Simulation summary

Within r²SCAN, Pb3Bi24ThTe12Se12S4 (space group Cm) is found to have a magnetic moment of 0.0 μ_B/atom.